According to DFT-PBE, a Fe dopant on a Nb site in Ba₂ZrNbO₆ [Fm-3m, no. 225] (1-in-4 replacement) (remark: doubtful) has a lattice parameter a of 8.312 Å, an average bond length at the dopant site (6 nearest neighbors) of 2.069 Å and a relative variation of the volume per atom of -1.583 %.